At the PBEsol level, magnesium gallium selenide (MgGa$_{2}$Se$_{4}$) [P-42m] shows a volume of 25.0 Å³/atom.